Simulation summary

According to rev-vdW-DF2, a neutral Se-on-Pb antisite in La5Pb3Se (P63/mcm) (36-atom cell) has a density of states within about 0.4 eV of the Fermi level of 0.753 states/eV per atom.
According to rVV10, a 2D slab of monoclinic tantalum tin selenide (TaSnSe₄) (C2/m) (1-layer-thick film) (remark: doubtful) has a work function of 5.49 eV.